First-principles data

compound; symmetry; system; theory; remark; result
Zn3SiGe2N6; C2/m; -; LDA; doubtful; mean electron effective mass 0.41 electron masses
Co3 Ge1 Si2 Ti3; P31m; aluminum substituting for silicon, sublattice concentration 1/6; PBEsol; -; "lattice constant a 5.988 Å; lattice constant c 3.755 Å; mean distance from the doped site to its 9 nearest neighbours 2.540 Å; change in volume per atom 0.924 %"
B11 TiAu; -; -; PBE; -; density of states within about 0.4 eV of the Fermi level 0.621 states/eV per atom
Cd3 Hg1 S2 Se2; Pmm2; iodine substituting for selenium (next to 2 Cd and 2 Hg), sublattice concentration 1/8; PET-MAD-S 1.6 (machine-learned potential); -; substitution energy 0.09 eV